Calculations on red ZnP2 with HSE06 yield a magnetization M of 0.00 Bohr magnetons per atom.

Calculations on NaSc2S3 [C2/m] with r2SCAN yield a magnetization M of 0.00 Bohr magnetons per atom.

With r2SCAN, we obtain for Sc2Pd3Ga [P-3m1] a magnetization M of 0.00 Bohr magnetons per atom.

Calculations on BaTiOF4 [Pbcn] with HSE06 yield a magnetization M of 0.00 Bohr magnetons per atom.

Calculations on Ca4OsN4 [P-1] with r2SCAN yield a magnetization M of 0.00 Bohr magnetons per atom.

Calculations on ScOsGe [P-62m] with r2SCAN yield a magnetization M of 0.00 Bohr magnetons per atom.

With r2SCAN, we obtain for TmCu2Ge2 [I4/mmm] (remark: 4f moments left out) a magnetization M of 0.00 Bohr magnetons per atom.

Calculations on RuAs4 [C2/m] with r2SCAN yield a magnetization M of 0.00 Bohr magnetons per atom.